Q: What does r2SCAN give for orthorhombic AlCu$_4$Y (Cmmm)?
A: The exothermicity of reaction with solid S is 3.37 eV per S atom and the first-stage gravimetric S uptake capacity is 9.9 %.

Task: estimate the r2SCAN result for trigonal Cu$_2$ScAs$_2$ (P$\bar{3}$m1) (remark: the crystal is unstable).
Answer: exothermicity of reaction with solid S 1.58 eV per S atom

Task: estimate the r2SCAN result for tetragonal GaFe$_{15}$Ge$_4$ (P4/mmm).
Answer: exothermicity of reaction with solid S 1.145 eV per S atom and first-stage gravimetric S uptake capacity 2.7 %

Q: What does r2SCAN give for trigonal AlMoGe (P3$_2$12)?
A: The exothermicity of reaction with solid S is 1.75 eV per S atom and the first-stage gravimetric S uptake capacity is 20.5 %.

Task: estimate the r2SCAN result for tetragonal Ni$_{12}$Fe$_3$Li (P4/mmm) (remark: the crystal is unstable).
Answer: exothermicity of reaction with solid S 4.906 eV per S atom

Task: estimate the r2SCAN result for orthorhombic Cu$_5$Pd$_3$ (Cmmm) (remark: the crystal is unstable).
Answer: exothermicity of reaction with solid S 0.81 eV per S atom